Computed values

According to r2SCAN+rVV10, Hf(NO3)4 adsorbed on a full inhibitor layer of butanethiol (bound by BuSH → C4H9S* + ½ H2; 6.1 per nm²), less one molecule per cell, on clean (111) surface of copper (1.48 nm² supercell) (remark: the adsorbed precursor is ionized, so this holds only at about one per cell) has a shortest distance from the molecule's O to an inhibitor's H of 2.44 Å, a height of the precursor's Hf above the undisturbed layer's top heavy atom of 1.5 Å and a net Bader charge of the adsorbed molecule of -0.42 e. At the r2SCAN+rVV10 level, Mo(CO)6 adsorbed on a full inhibitor layer of HCOOH (bound by HCOOH + NH2* → CHO2* + NH3; 4.3 per nm²) on a-Si3N4 surface bearing 4.3 NH2 groups and 4.3 NH groups per nm² (1.16 nm² supercell) (remark: one patch of a glass that a learned potential made; the slab has a lower form) shows a shortest distance from the molecule's O to an inhibitor's H of 2.36 Å, a height of the precursor's Mo above the undisturbed layer's top heavy atom of 1.9 Å and a net Bader charge of the adsorbed molecule of -0.01 e.